First-principles data

[r2SCAN+rVV10] amorphous SiO2 with 4.1 OH per nm², surface O atom (bonded to H and Si, and to Hf of the adsorbate; 0.4 Å below the adsorbate-free surface's top heavy atom) beside intact adsorbed HfF4, coverage 0.69 per nm² (remark: one small patch, and a learned potential made the glass; the surface is metastable, as it has a lower form): bond length O-H = 0.97 Å, bond length O-Si = 1.66 Å, bond length O-Hf (to the adsorbate) = 2.29 Å
[r2SCAN+rVV10] amorphous Al2O3 surface at a coverage of 7.2 OH per nm², surface O atom (bonded to H and Al, and to Si of the adsorbate; 0.5 Å below the adsorbate-free surface's top heavy atom) beside intact adsorbed SiI4, coverage 0.90 per nm² (remark: one small patch, and a learned potential made the glass; the surface is metastable, as it has a lower form; at best metastable, as a reacted form is lower): bond length O-H = 0.97 Å, bond length O-Al = 1.93 Å, bond length O-Si (to the adsorbate) = 1.84 Å
[r2SCAN+rVV10] amorphous InGaZnO4 with 6.9 OH per nm², surface O atom (bonded to H and 2 Zn, and to Ga of the adsorbate; donating an H bond to Cl; 0.8 Å below the adsorbate-free surface's top heavy atom) beside reacted GaCl3 (split into Cl2Ga (on O) and Cl (on Zn)), coverage 0.86 per nm² (remark: one small patch, and a learned potential made the glass; the surface is metastable, as it has a lower form; other products may be lower): bond length O-H = 1.00 Å, shortest bond length O-Zn = 2.04 Å, longest bond length O-Zn = 2.10 Å, bond length O-Ga (to the adsorbate) = 1.90 Å, hydrogen-bond length from H to its acceptor (donated to Cl) = 1.94 Å
[r2SCAN+rVV10] MgO with a hydroxylated (111) face carrying bridging OH at an areal density of 13.1 nm⁻², surface O atom (bonded to H and 3 Mg, and to Al of the adsorbate; donating 2 H bonds to O; 0.3 Å above the adsorbate-free surface's top heavy atom) beside intact adsorbed AlMe2Cl, coverage 1.09 per nm²: bond length O-H = 0.98 Å, shortest bond length O-Mg = 2.22 Å, longest bond length O-Mg = 2.34 Å, bond length O-Al (to the adsorbate) = 1.86 Å, shortest hydrogen-bond length from H to its acceptor (donated to O) = 1.96 Å